LAK run on Ti on Hf's site in a stack of monoclinic HfO2(010) between Mo(110) electrodes with 5.6 more O per nm², 3.2 Å from the electrode's outer plane at interface 1, in the monoclinic HfO2, at a site bonded to 7 O, 9.4×10¹³ per cm² (remark: one site in one model; not checked against measurements) finished: formation energy at the electrode's Fermi level (against hcp Ti and hcp Hf) = 1.15 eV
HSE06 hybrid DFT run on F on O's site in a stack of monoclinic HfO2(001) between TaC(001) electrodes, 2.1 Å from the electrode's outer plane at interface 1, at a site bonded to 2 Hf + 1 Ta, 7.5×10¹³ per cm² (remark: one site in one model; only metastable here; not checked against measurements) finished: E_form (E_F = electrode Fermi level, μ referenced to molecular F2 and O2) = 0.34 eV
HSE06 hybrid DFT run on C vacancy in a stack of amorphous HfO2 between Ti3AlC(001) electrodes, 6-fold Ti-coordinated site in the electrode, 2.0 Å from interface 1, 7.2×10¹³ cm⁻² (remark: one site in one model; run without spin; not checked against measurements) finished: formation energy at the electrode's Fermi level (against graphite) = 2.72 eV
r2SCAN meta-GGA run on interstitial nitrogen in an m-HfO2(001) stack contacted on both sides by TaN(001) electrodes, separation of 2.2 Å from the electrode's top atomic plane facing interface 1, areal concentration 7.5×10¹³ cm⁻² (remark: one site in one model; includes another atom's leaving its site; includes a wider rearrangement of the stack; not checked against measurements) finished: defect formation energy, E_F set by the metal electrode, μ from the total energy of the N2 molecule = -3.81 eV
HSE06 hybrid DFT run on interstitial Cl in a stack of amorphous SiO2 sandwiched between Ru(0001) electrodes, with an excess of 1.1 O per nm², separation of 1.9 Å from the electrode's top atomic plane facing interface 1, areal concentration 10.5×10¹³ cm⁻² (remark: one site in one model; run without spin; not checked against measurements) finished: defect formation energy, E_F set by the metal electrode, μ from the total energy of the Cl2 molecule = -2.80 eV
HSE06 hybrid DFT run on Ti vacancy in a stack of monoclinic HfO2(010) between TiN(001) electrodes with 3.7 more O per nm², electrode termination layer at interface 1, bonded to 5 N and 1 O atoms, sheet density 9.4×10¹³/cm² (remark: one site in one model; a hybrid's energy for a metal is a doubtful reference; not checked against measurements) finished: formation energy at the electrode's Fermi level (against hcp Ti) = 4.30 eV
DFT (PBEsol) run on ruthenium-electrode stack, Ru(0001)/a-HfO2/Ru(0001), with one oxygen vacancy, 3.3 angstrom from the electrode's outer atomic plane at interface no. 1, inside non-crystalline HfO2, bonding partners 3 Hf, 10.5×10¹³ per square centimetre (remark: one site in one model; not checked against measurements) finished: defect formation energy, E_F set by the metal electrode, μ from the total energy of the O2 molecule = 5.25 eV, ΔE(O at this site → O interstitial inside the metal electrode), negative if downhill = 6.04 eV, ΔE(O: this site → nearer interface), negative if favorable = 1.63 eV
HSE06 hybrid DFT run on V_O in TiN(001)/a-ZrO2/TiN(001) with 5.2 additional O/nm², 4.1 angstrom from the electrode's outer atomic plane at interface no. 1, inside non-crystalline ZrO2, bonding partners 3 Zr, 8.6×10¹³ per square centimetre (remark: one site in one model; only metastable here; includes a wider rearrangement of the stack; not checked against measurements) finished: defect formation energy, E_F set by the metal electrode, μ from the total energy of the O2 molecule = 4.77 eV, scavenging reaction energy, this site's O to an inner N site of the electrode with the N pushed interface-ward or into the interface, negative if favorable = 4.60 eV, E_scav(O), this site → pre-existing V_N in the electrode (negative = exothermic) = 0.44 eV, ΔE(O: this site → nearer interface), negative if favorable = 3.65 eV
LAK run on V_O in an W(110)/a-HfO2/W(110) stack with 6.2 extra O atoms per nm², 5.6 angstrom from the electrode's outer atomic plane at interface no. 2, inside non-crystalline HfO2, bonding partners 4 Hf, 8.8×10¹³ per square centimetre (remark: one site in one model; only metastable here; not checked against measurements) finished: defect formation energy, E_F set by the metal electrode, μ from the total energy of the O2 molecule = 5.76 eV, ΔE(O at this site → O interstitial inside the metal electrode), negative if downhill = 6.24 eV, ΔE(O: this site → nearer interface), negative if favorable = 1.49 eV
HSE06 hybrid DFT run on interstitial C in a stack of orthorhombic Hf0.5Zr0.5O2 between TiN(111) electrodes with 5.6 more O per nm², separation of 1.4 Å from the electrode's top atomic plane facing interface 1, areal concentration 6.3×10¹³ cm⁻² (remark: one site in one model; the defect moves or rebonds away from this site; run without spin; not checked against measurements) finished: formation energy at the electrode's Fermi level (against graphite) = -1.10 eV
r2SCAN meta-GGA run on La on Si's site in a stack of amorphous SiO2 between W(110) electrodes with 1.8 more O per nm², site 3.0 Å from the electrode's outer plane (interface 1), 4 O neighbours, 8.8×10¹³ /cm² (remark: one site in one model; the defect moves or rebonds away from this site; includes another atom's leaving its site; not checked against measurements) finished: formation energy at the electrode's Fermi level (against double hcp La and Si) = -3.16 eV
LAK run on interstitial O in a stack of amorphous Al2O3 between W(110) electrodes with 6.2 more O per nm², separation of 1.3 Å from the electrode's top atomic plane facing interface 2, areal concentration 8.8×10¹³ cm⁻² (remark: one site in one model; not checked against measurements) finished: defect formation energy, E_F set by the metal electrode, μ from the total energy of the O2 molecule = -3.97 eV
HSE06 hybrid DFT run on F_O substitution in the TiN(001)/amorphous SiO2/TiN(001) sandwich containing 1.7 extra O per nm², 9.0 angstrom from the electrode's outer atomic plane at interface no. 1, inside non-crystalline SiO2, bonding partners 2 Si, 8.6×10¹³ per square centimetre (remark: one site in one model; the defect moves or rebonds away from this site; not checked against measurements) finished: E_form (E_F = electrode Fermi level, μ referenced to molecular F2 and O2) = 1.93 eV
HSE06 hybrid DFT run on H on O's site in a stack of monoclinic HfO2(010) between Pt(111) electrodes, 1.7 Å from the electrode's outer plane at interface 1, at a site bonded to 2 Hf + 1 Pt, 9.4×10¹³ per cm² (remark: one site in one model; run without spin; not checked against measurements) finished: E_form (E_F = electrode Fermi level, μ referenced to molecular H2 and O2) = 1.90 eV
DFT (PBEsol) run on interstitial H in a stack of amorphous SiO2 between TaN(001) electrodes with 4.0 more O per nm², 1.6 Å from the electrode's outer plane at interface 1, 8.0×10¹³ per cm² (remark: one site in one model; not checked against measurements) finished: defect formation energy, E_F set by the metal electrode, μ from the total energy of the H2 molecule = 0.09 eV
DFT (PBEsol) run on H_O in an amorphous-Al2O3 stack with TiN(001) electrodes on both sides, 1.9 Å from the outermost atomic plane of the electrode at interface 1, coordinated by 3 Al and 1 Ti, 8.6×10¹³ cm⁻² (remark: one site in one model; includes another atom's leaving its site; includes a wider rearrangement of the stack; not checked against measurements) finished: E_form (E_F = electrode Fermi level, μ referenced to molecular H2 and O2) = 5.49 eV
HSE06 hybrid DFT run on O vacancy in a stack of amorphous Ta2O5 sandwiched between TiN(001) electrodes, 9.0 angstrom from the electrode's outer atomic plane at interface no. 1, inside non-crystalline Ta2O5, bonding partners 3 Ta, 8.6×10¹³ per square centimetre (remark: one site in one model; only metastable here; includes a wider rearrangement of the stack; not checked against measurements) finished: defect formation energy, E_F set by the metal electrode, μ from the total energy of the O2 molecule = 5.08 eV, scavenging reaction energy, this site's O to an inner N site of the electrode with the N pushed interface-ward or into the interface, negative if favorable = 5.96 eV, E_scav(O), this site → pre-existing V_N in the electrode (negative = exothermic) = 0.91 eV, ΔE(O: this site → nearer interface), negative if favorable = 1.79 eV
DFT (PBEsol) run on interstitial H in a stack of orthorhombic Hf0.5Zr0.5O2 between W(001) electrodes with 6.0 more O per nm², separation of 0.9 Å from the electrode's top atomic plane facing interface 2, areal concentration 7.5×10¹³ cm⁻² (remark: one site in one model; not checked against measurements) finished: defect formation energy, E_F set by the metal electrode, μ from the total energy of the H2 molecule = -0.27 eV
HSE06 hybrid DFT run on interstitial O in a stack of amorphous Al2O3 between Ru(0001) electrodes, 1.4 Å from the electrode's outer plane at interface 1, 10.5×10¹³ per cm² (remark: one site in one model; includes a wider rearrangement of the stack; run without spin; not checked against measurements) finished: defect formation energy, E_F set by the metal electrode, μ from the total energy of the O2 molecule = -3.03 eV
HSE06 hybrid DFT run on La_Al in the Mo(110)/a-Al2O3/Mo(110) stack, site 2.7 Å from the electrode's outer plane (interface 1), 4 O neighbours, 8.9×10¹³ /cm² (remark: one site in one model; includes a wider rearrangement of the stack; a hybrid's energy for a metal is a doubtful reference; not checked against measurements) finished: formation energy at the electrode's Fermi level (against double hcp La and fcc Al) = -0.29 eV